First-principles data

Formula; Space group; Theory; Result
Bi3InMnSc; P3m1, no. 156; r²SCAN+rVV10; "density 8.60 g/cm³; energy above competing phases 36 meV/atom; cohesive energy 3.28 eV/atom; states at Fermi level 0.34 per eV per atom"
GeSn; P21/m, no. 11; r²SCANh; "density 5.59 g/cm³; energy above competing phases 53 meV/atom"